Simulation summary

compound  symmetry  case  functional  result
rhombohedral WY₆S₁₂  R-3  -  DFT-PBEsol  formation energy -1.70 eV/atom
trigonal TaHf₂Cu₆As₆  P-31m  +3% biaxial strain in the (11-20) plane  optPBE-vdW  density of states within about 0.4 eV of the Fermi level 0.395 states/eV per atom; energy relative to the unstrained cell 13.45 meV/atom; mean in-plane stress, positive in tension 4.190 GPa
monoclinic MoSr₃O₆  P2₁/c  at 8 GPa  DD-r²SCANH  calculated band gap 4.47 eV
Au6CuAl2  C2/m  +1.2% biaxial strain in the (001) plane  MACE-MPA-0 (machine-learned potential)  volume 17.1 Å³/atom
triclinic Pb₄H₆Cl₁₀Si₄  P-1  at 4.5 GPa  r²SCAN+D3(BJ)  volume 19.6 Å³/atom
rhombohedral Al₄NiRh₂  R-3m  -4.5% biaxial strain in the (0001) plane, other dimensions held  DFT-HSE06  density of states within about 0.2 eV of the Fermi level 0.182 states/eV per atom; energy relative to the unstrained cell 82.49 meV/atom; mean in-plane stress, positive in tension -23.09 GPa
monoclinic Mo₂W₃N₅  Cm  -  DFT-r2SCAN  density of states within about 0.2 eV of the Fermi level 0.514 states/eV per atom
Be4Zn2Se5Te  P3m1  +0.5% biaxial strain in the (0001) plane  evGW0@r²SCAN  calculated band gap 3.45 eV